{"compound": "BiHgN", "space_group": "C2/m, No. 12", "method": "r2SCAN+rVV10", "remark": "may be too low, without LO-TO splitting", "highest lattice vibrational frequency [1/cm]": 2356}